With LAK on r2SCAN geometries, we obtain for a Ga atom (bonded to 4 O; 2.91 Å from the defect) at an O vacancy holding one H (charge +1; as H on metal; the missing O was bonded to 3 In and 1 Zn; nearest metals In at 2.1 Å, In at 2.2 Å, Zn at 2.2 Å, In at 2.4 Å and Ga at 2.9 Å) in amorphous In-Ga-Zn-O (In:Ga:Zn = 3:1:1) (remark: such values missed their lab check; a learned potential made the glass) a ⁷¹Ga NMR quadrupolar coupling parameter C_Q of -13.3 MHz. With r2SCAN+rVV10, we obtain for a ferroelectric o-phase (Pca21) Hf0.5Zr0.5O2 (001) layer between two grounded O-terminated IrO2 (100) contacts (8 cation planes thick, ordered alloy, rutile IrO2 strained to fit the film, abrupt single-domain model, polarization counted from cubic fluorite, with 1/2 O removed and 1/2 F added for each outermost cation at its top interface, polarized away from the top interface, at the interface that the polarization points away from) (remark: not checked against measurements; the film reconstructed here) a vertical distance between the outermost film cations and the electrode's surface plane of 1.65 Å, a buckling of the first electrode layer of 0.41 Å, a total Bader charge in the interface-side half of the electrode slab of -1.75 e/nm², an average Bader charge of the film's outermost F atoms of -0.71 e, an average Bader charge of the film's outermost O atoms of -1.14 e and a signed distance from the film's outermost cation plane to its outermost fluorine atom (outward positive) of 1.53 Å. With DFT-r2SCAN, we obtain for an O atom (bonded to 2 Ga and 1 Zn; 2.85 Å from the defect) at an O vacancy holding two H (charge 0; as two H on metals; the missing O was bonded to 3 Ga; nearest metals Ga at 1.7 Å, Ga at 1.9 Å, Ga at 2.0 Å, Ga at 3.2 Å and Zn at 3.2 Å) in amorphous Ga-Zn oxide (Ga:Zn = 5:1) (remark: such values missed their lab check; a learned potential made the glass; includes a lasting rearrangement of the glass; the sign means little, as η is near 1) a ¹⁷O quadrupolar coupling constant C_Q of -4.28 MHz and a ηQ of 1. Calculations on Nb2 cluster adsorbed on graphene (unreacted adsorbed state) with DFT-PBEsol (remark: the same calculation in r2SCAN+rVV10 missed its lab check) yield a ΔE(upright or heaped − flat-lying) of 0.59 eV.